{"formula": "MgCd2Zn2O5", "sg": "I-4m2", "case": "(001) plane strained biaxially by -0.8%", "xc": "DFT (PBEsol)", "volume per atom [A^3/atom]": 13.4}
{"formula": "MgTaPt6", "sg": "P4/mmm", "xc": "r2SCAN meta-GGA", "formation energy from the elements [eV per atom]": -0.77}
{"formula": "gamma-Y2Si2O7", "xc": "DFT (PBEsol)", "formation energy from the elements [eV per atom]": -3.34}
{"formula": "NbCu3Al", "sg": "Cmcm", "case": "[001] axis strained uniaxially by +1.5%", "xc": "DFT-LDA", "DOS near EF (about ±0.2 eV) [states/eV per atom]": 0.459}
{"formula": "MoAu5", "sg": "P2/m", "case": "(001) plane strained biaxially by +1.6%", "xc": "PBEsol+DMFT", "calculated electronic band gap [eV]": 0.00}
{"formula": "Sn3CdS4", "sg": "Pm-3m", "case": "(001) plane strained biaxially by -1.6%", "xc": "revTPSS", "calculated electronic band gap [eV]": 0.00}
{"formula": "K2CdGeSe3S", "sg": "P2", "xc": "HSE06 hybrid DFT", "total energy with respect to the Cm-ordered phase [meV/atom]": 0.750}
{"formula": "Hf3Ru4Sb", "sg": "R-3m", "xc": "r2SCAN meta-GGA", "formation energy from the elements [eV per atom]": -0.71}
{"formula": "CaFePtSi2", "sg": "I-4m2", "xc": "SevenNet-l3i5 (machine-learned potential)", "second-order elastic constant C44 [GPa]": 52.96, "Poisson's ratio (Voigt–Reuss–Hill average)": 0.318, "polycrystalline P-wave velocity [km s⁻¹]": 5.026, "polycrystalline shear wave velocity [km s⁻¹]": 2.598, "elastic Debye temperature θD [K]": 340.8}
{"formula": "ZrMo2O8", "sg": "C2/m", "case": "[001] axis strained uniaxially by +1.6%", "xc": "vdW-DF-cx", "calculated minimum direct band gap [eV]": 2.956}
{"formula": "NaAlS2", "sg": "R3m", "xc": "r2SCAN50", "calculated minimum direct band gap [eV]": 6.179, "median energy of optical transitions [eV]": 10.20}
{"formula": "Hf2MoCo6Al3", "sg": "P4/mmm", "case": "on the lattice of Ti2MoCo6Al3", "xc": "DFT (PBEsol)", "remark": "doubtful", "net spin moment [Bohr magnetons per atom]": 0.07}
{"formula": "Zr2PtNi3Si4", "sg": "P-4m2", "xc": "HSE06 hybrid DFT", "second-order elastic constant C33 [GPa]": 310.1, "second-order elastic constant C44 [GPa]": 98.29, "Poisson's ratio (Voigt–Reuss–Hill average)": 0.322, "polycrystalline P-wave velocity [km s⁻¹]": 6.118, "polycrystalline shear wave velocity [km s⁻¹]": 3.137, "elastic Debye temperature θD [K]": 434.0}
{"formula": "Au2CuSn4", "sg": "C2/m", "case": "at 1 GPa", "xc": "r2SCAN meta-GGA", "volume per atom [A^3/atom]": 21.8}
{"formula": "BaYSe2H", "sg": "P4/mmm", "xc": "DFT (PBEsol)", "electron effective mass m* [m_e]": 0.39}
{"formula": "Cs3RbRhO4", "sg": "Cm", "case": "sheared by +3.6% between the [010] and [100] axes", "xc": "DFT-LDA", "net spin moment [Bohr magnetons per atom]": 0.33}
{"formula": "anti-CdI2-type Ti2O", "sg": "P-3m1", "case": "-2% uniaxial strain along [1-100]", "xc": "GFN1-xTB (tight binding)", "DOS near EF (about ±0.2 eV) [states/eV per atom]": 2.289, "⟨vF⟩ [10⁵ m/s]": 0.786, "strain energy per atom [meV/atom]": 2.839, "stress along the uniaxial loading direction (positive for tension) [GPa]": -3.772}
{"formula": "CsLi2Br3", "sg": "P-4m2", "xc": "DFT (PBEsol)", "second-order elastic constant C33 [GPa]": 24.63, "second-order elastic constant C44 [GPa]": 11.26, "Poisson's ratio (Voigt–Reuss–Hill average)": 0.303, "polycrystalline P-wave velocity [km s⁻¹]": 2.865, "polycrystalline shear wave velocity [km s⁻¹]": 1.522, "elastic Debye temperature θD [K]": 164.9}
{"formula": "Mg3GaN3", "sg": "P63/mmc", "xc": "PET-OMat-S (machine-learned potential)", "remark": "without LO-TO splitting", "highest Γ-point phonon frequency [1/cm]": 836}
{"formula": "Sn5STe4", "sg": "C2/m", "xc": "HSE06 hybrid DFT", "remark": "doubtful: the gap is so narrow that the bands may be crossed or inverted", "calculated electronic band gap [eV]": 0.14}
{"formula": "Pt2NiAg3", "sg": "C2/m", "xc": "HSE06 hybrid DFT", "DOS near EF (about ±0.2 eV) [states/eV per atom]": 0.394}
{"formula": "VCu3", "sg": "Fm-3m", "xc": "DFT-LDA", "formation energy from the elements [eV per atom]": 0.14}
{"formula": "Hf2NbSe2Te4", "sg": "P3m1", "xc": "r2SCAN+D3(BJ)", "volume per atom [A^3/atom]": 27.4}
{"formula": "TiNb2CoCu6", "sg": "P4mm", "xc": "PET-OMat-S (machine-learned potential)", "lowest zone-center optical phonon frequency (negative if imaginary) [1/cm]": 64.94}